Simulation summary

When the reaction Ru(tmm)(CO)3 → Ru(tmm)(CO)2* + CO (Ru(tmm)(CO)3 = tricarbonyl(trimethylenemethane)ruthenium) at a full inhibitor layer of butyltrihydroxysilane (bound by Si(nBu)(OH)3 → SiC4H11O3* + H*; 2.8 per nm²) on methylated a-SiO2 representing SiOCH, with surface densities of 2.8 nm⁻² for Si-CH3 and 1.4 nm⁻² for OH (surface cell area 1.45 nm²) is calculated with HSE06-D3(BJ)//r²SCAN+rVV10 (remark: not checked against measurements; a surface atom is drawn up, over an unknown barrier; an unconfirmed saddle; one patch of a glass that a learned potential made; the slab may have a lower form), the energy of the transition state with respect to the separated reactants is 1.59 eV, the activation energy from the adsorbed state is 2.18 eV and the shift of the transition-state energy by the inhibitor, inhibited less uninhibited surface, each at its best site is 0.44 eV. We ran r²SCAN+rVV10 on a 4-atom Mo cluster on TiN(111), with a full layer of O in the places of the next N (unreacted with the surface) (remark: this method missed its lab check; an idealized termination) and found that its energy of the heaped or upright form less the flat-lying form is 0.56 eV. We ran r²SCAN on r²SCAN+rVV10 geometries on a surface Rh atom (bonded to 9 Rh, and to Zn of the adsorbate; level with the adsorbate-free surface's top heavy atom; one of 3 alike) beside the adsorbed product of the step ZnEt2 → ZnEt* + Et* on bare Rh(111) (coverage 1.01 per nm²) (remark: the product may have lower forms) and found that its Bader atomic charge q(Rh) in the electronic ground state is -0.12 e and its Bader charge on core-ionised Rh, counting the hole's positive charge is -0.22 e. When cyclo[CH(SiH3)CHCHCHCH] on Ni-terminated δ-Ni2Si(100) (axes b < a < c) is calculated with detailed balance with unit sticking on optB88-vdW//rev-vdW-DF2 (remark: the same calculation in rev-vdW-DF2 missed its lab check on binding energies), the desorption rate constant at 200 °C, log10(k/s⁻¹) is -10.8, the desorption rate constant at 300 °C, log10(k/s⁻¹) is -5.5 and the desorption rate constant at 400 °C, log10(k/s⁻¹) is -1.8. When the gas-phase reaction SbCl3(thf) → SbCl3 + THF (thf: tetrahydrofuran) is calculated with PBE0-D3(BJ) (remark: not checked against measurements; a ligand is only loosely held), the enthalpy of bond dissociation at 298 K is 40.0 kJ/mol and the ΔrS(298 K, 1 bar) is 154 J/(mol K). When gaseous BBr3(CO)⁺ (doublet, cation of: tribromo(carbonyl)boron) is calculated with ωB97X-D3(BJ), the Hirshfeld charge on B is 0.06 e, the least positive bromine partial atomic charge (Hirshfeld) is 0.07 e, the highest q_Hirshfeld among the Br atoms is 0.25 e, the Hirshfeld fragment charge of CO is 0.37 e, the Hirshfeld spin density on B is 0.02 and the minimum Hirshfeld spin population on any Br atom is 0.00. We ran r2SCAN meta-GGA on an In vacancy (VIn) in CuAu-I ordered In0.5Ga0.5As (chemically ordered alloy, most stable configuration at every charge state) (remark: not checked against measurements) and found that its relaxation volume in charge state -1 with the Fermi level at the valence band maximum is -26.8 Å³, its defect relaxation volume in charge state -1 at EF = E_CBM is -42.2 Å³, its rate of change of the formation energy with equibiaxial tensile strain in (001), charge -1, Fermi level at the top of the valence band is 246 meV/% and its dE_f/dε under uniaxial stress ∥ [100] (tetragonal setting, tensile ε > 0, charge state -1, EF = E_VBM) is 121 meV/%. We ran r2SCAN meta-GGA on the asymmetric 51.7° grain boundary (6 -8 5)/(2 0 -1) (Σ25) in fcc Cu and found that its excess volume per area, ΔV/A is 0.22 Å and its closest Cu-Cu approach is 2.32 Å. When the reaction MoH(Cp)* → MoH* + (Cp)* on Si-terminated tetragonal MoSi2(112) is calculated with optB88-vdW//rev-vdW-DF2 (remark: the same calculation in rev-vdW-DF2 missed its lab check; no saddle, and the path may rise further), the proposed-path barrier height above the adsorbed initial state is 1.58 eV. We ran LDA on rescaled PBEsol geometries on the step edge parallel to [011] between (100) terraces of Ir (Fm-3m) (unreconstructed, monatomic step, from vicinal (3 -1 1), terrace width 4.1 Å) (remark: the same calculation in r2SCAN+rVV10 missed its lab check) and found that its energy to form one repeat length of step edge is 271 meV and its formation energy per unit length of step edge is 100.3 meV/Å. We ran harmonic transition-state theory on RPBE//rev-vdW-DF2 on the reaction Pt(MeCp)(CH3)3* → Pt(cyclo[C(CH2)CHCHCHCH])(CH3)3* + H* on Si-terminated PtSi(011) (axes b < a < c) (remark: a pose with a barely broken bond is lower) and found that its lg(k_rev/s⁻¹) at 300 °C, site-normalised, unit coverages is 0.4. When the dissociation of adsorbed SiI2N(CH3)2 into adsorbed N(CH3)2 and SiI2 on Si-terminated C49 TiSi2(021) (lattice parameters a < c < b) is calculated with optB88-vdW//rev-vdW-DF2 (remark: the same calculation in rev-vdW-DF2 missed its lab check; the saddle has no imaginary mode on a rigid slab; further bonds break past the saddle), the forward barrier Ea,fwd, referenced to the adsorbed reactant is 0.33 eV. We ran LAK on r²SCAN geometries on an O atom (bonded to 3 In; 2.84 Å from the defect) at an O vacancy holding one H (charge +1; as H on metal; the missing O was bonded to 2 In, 1 Ga and 1 Zn; nearest metals Zn at 1.8 Å, In at 2.0 Å, In at 2.1 Å, Ga at 2.8 Å and Ga at 3.5 Å) in amorphous phase of In-Ga-Zn-O with 3:1:2 cation stoichiometry (remark: such values missed their lab check; a learned potential made the glass) and found that its C_Q(¹⁷O) is 4.48 MHz. We ran r²SCAN on r²SCAN+rVV10 geometries on a free-standing (-111) film of 3 cation layers cut from monoclinic (P21/c) ZrO2 (with 4 H2O taken up on each face per 44 Å² cell) (remark: not checked against measurements; some molecules are loosely bound and turn easily; sensitive to the arrangement of H) and found that its magnitude of the vacuum-level step across the film is 0.92 eV. We ran r²SCAN+rVV10 on the etch step CH3F(g) → CH3 (on 1 Si) + F (on 1 Si) (CH3F breaking its C-F bond) on bare 4H-SiC(11-20) (1.07 nm² cell) (remark: not checked against measurements; its electronic state is in doubt) and found that its reaction energy relative to the separated reactants is -3.32 eV. We ran HSE06 on r²SCAN geometries on an O atom (bonded to 2 Ga and 1 Zn; 3.09 Å from the defect) at an O vacancy (charge 0; the missing O was bonded to 3 Ga; nearest metals Ga at 1.4 Å, Ga at 1.6 Å, Ga at 3.3 Å, Zn at 3.3 Å and Zn at 3.3 Å) in amorphous phase of In-Ga-Zn-O with 1:3:2 cation stoichiometry (remark: such values missed their lab check; a learned potential made the glass) and found that its C_Q(¹⁷O) is 4.67 MHz. When an isolated 2.95 nm thick (110) slab of AlRh (Pm-3m) (14 ML thick) is calculated with r2SCAN meta-GGA, the separation of atomic planes 1 and 2 from the top after relaxation is 2.109 Å, the separation of atomic planes 2 and 3 from the top after relaxation is 2.100 Å and the separation of atomic planes 3 and 4 from the top after relaxation is 2.104 Å. When an O atom (bonded to 1 In and 3 Zn at 1.96 to 2.12 Å) in In-Zn-O in the amorphous phase (In:Zn at. ratio 1:1) (melt-quench model no. 1, without defects) is calculated with HSE06 on r²SCAN geometries (remark: such values missed their lab check; a learned potential made the glass; the sign means little, as η is near 1), the C_Q(¹⁷O) is 2.58 MHz. We ran LAK ΔSCF on r²SCAN geometries on a Zn atom (neighbours O at 1.96, 2.01 and 2.03 Å; H at 1.67 Å; nearest metal Zn at 2.83 Å; 1.67 Å from the defect) at an O vacancy holding one H (charge +1; as H on metal; the missing O was bonded to 1 In and 3 Zn; nearest metals Zn at 1.9 Å, Zn at 1.9 Å, Zn at 2.5 Å, In at 2.7 Å and In at 3.3 Å) in In-Zn-O in the amorphous phase (In:Zn at. ratio 1:3) (remark: not checked against measurements; a learned potential made the glass; the structure isn't a minimum in HSE06; without the cell's charged background, about 0.2 eV higher per unit of positive charge) and found that its Zn 2p core-level binding energy shift relative to the Zn average in the defect-free film is 0.41 eV. We ran r²SCAN+rVV10//rev-vdW-DF2 on the chain-breaking step C6* → CCCC* + C2* on the Al/Ir-terminated IrAl(110) slab (chain-C6: a chain of bare carbon atoms) (remark: the same calculation in rev-vdW-DF2 missed its lab check) and found that its forward barrier Ea,fwd, referenced to the adsorbed reactant is 1.15 eV. We ran PBE0-D3(BJ)//ωB97X-D3(BJ) on the gas-phase ion-pair formation e⁻ + Hf(SH)4 → Hf(SH)3⁺ + SH⁻ + e⁻ (remark: not checked against measurements) and found that its thermochemical onset at 0 K is 8.84 eV. We ran optB88-vdW//rev-vdW-DF2 on CCHCHCHC* dissociation into CHCHCHC* and C* on the Si-terminated Mo3Si(110) surface (remark: not checked against measurements) and found that its ΔE_rxn (species adsorbed separately) is 0.79 eV. We ran ωB97M-V//ωB97X-D3(BJ) on the gas-phase dissociative ionization e⁻ + TiOI → TiO⁺ + I + 2 e⁻ (remark: not checked against measurements) and found that its thermochemical onset at 0 K is 10.06 eV. We ran r2SCAN meta-GGA on the C-N pair (C_Si–N_i) in Si (charge 0, C1 symmetry, atom: the defect's C, with 4 Si as neighbours) and found that its highest local vibrational mode (LVM) frequency with only this atom allowed to move is 624 cm^-1, its ν̃_E (intermediate-stiffness axis, all other atoms fixed) is 561 cm^-1 and its lowest vibrational wavenumber from the single-atom partial Hessian (all other atoms frozen) is 540 cm^-1. When the initial uptake of trichloro(cyclopentadienyl)hafnium with no inhibitor on clean TiN(100) vs. a-SiO2 with 4.1 OH/nm² (precursor gas at 10 Pa) is calculated with transition-state theory on rev-vdW-DF2//r²SCAN+rVV10 (no better than guessing on published processes) (remark: this method missed its lab check on sticking probabilities; first steps on ideal surfaces, not a film's selectivity; one patch of a glass that a learned potential made; the limits are for a further step that takes 1 s or no time; the slab has a lower form; this approach missed its lab check on selectivity; uptake on SiO2 may be too low; uptake on TiN(100) may be too high), the lower bound of log10 of the TiN(100)-to-SiO2 uptake-rate ratio at 350 °C is 1.1 and the upper limit of lg(R_TiN(100)/R_SiO2) at T = 350 °C is 3.6. When CHCC(ads) → CH(ads) + C2(ads) on RuAl(100) with Al termination is calculated with optB88-vdW//rev-vdW-DF2 (remark: not checked against measurements), the ΔE_rxn (species adsorbed separately) is 1.01 eV. When an O atom (bonded to 2 In and 2 Zn; 3.48 Å from the defect) at interstitial H (charge -1; as a hydroxyl; nearest metals Zn at 2.5 Å, In at 2.5 Å, In at 2.7 Å, Zn at 2.7 Å and Zn at 2.8 Å) in amorphous InGaZnO4 (cooled at 270 K/ps) is calculated with r2SCAN meta-GGA (remark: not checked against measurements; a learned potential made the glass; the structure isn't a minimum in HSE06; it may ionize in a larger cell; metals trap two of the electrons, and in HSE06 such forms are almost never as stable as charge +1; includes a lasting rearrangement of the glass; without the cell's charged background, about 0.2 eV higher per unit of positive charge; with the core hole its sign may differ), the initial-state contribution to the O 1s binding energy shift from the average over O atoms in the defect-free film is 0.02 eV and the initial-state contribution to the O 1s binding energy shift, referenced to the same atom with no defect present is 0.02 eV. When an O vacancy with 2 neighboring O replaced by 2 N, near the a-HfO2/a-In2O3 interface (1.3 Å into the a-In2O3 from interface 1) is calculated with TASK (remark: one site in one model; shallow levels aren't counted; a nearby site is lower; a lower state of another sort isn't counted), the stable charge state at the VBM of amorphous In2O3 is 4 e and the stable charge state with the Fermi level at the conduction band minimum of a-In2O3 is 0.00 e. When the gas-phase reaction In(OiPr)3 + NH3 → In(NH2)(OiPr)2 + iPrOH is calculated with ωB97M(2)//PBE0-D3(BJ) (remark: not checked against measurements; the saddle lies below the separated products; the reactants first form a complex; the barrier from the reactants' complex may be much higher), the ΔH^‡ at 298 K for one step, referenced to isolated reactants is -33.1 kJ/mol. We ran rev-vdW-DF2 on the dissociation of adsorbed CH3C(CH2)CH2 into adsorbed trimethylenemethane and H on Mo(111) (tmm: trimethylenemethane) (remark: this method missed its lab check) and found that its forward barrier Ea,fwd, referenced to the adsorbed reactant is 0.34 eV. We ran HSE06 ΔSCF on r²SCAN+rVV10 geometries on an N atom (bonded to 3 C and Ni; one of 2 alike) of gaseous bis(1-dimethylamino-2-propoxo)nickel (Ni(dmap)2) (isolated molecule) (remark: its lab check passed, but lacked some of these elements) and found that its N 1s core-electron binding energy (CEBE) relative to vacuum after calibration to a single measured line is 405.57 eV and its N 1s XPS peak shift in binding energy, referenced to N with 3 bonded H neighbours in NH3 vapour is 0.05 eV. We ran optB88-vdW//r²SCAN+rVV10 on the reaction OH* + Hacac → acac* + H2O (Hacac = acetylacetone (enol)) on a-WO3 with 4.1 OH/nm² (W native oxide model) (surface cell area 1.46 nm²) (remark: r2SCAN+rVV10 missed its lab check on barriers; one patch of a glass that a learned potential made) and found that its activation energy from the adsorbed state is 1.36 eV and its energy of the transition state with respect to the separated reactants is 0.18 eV.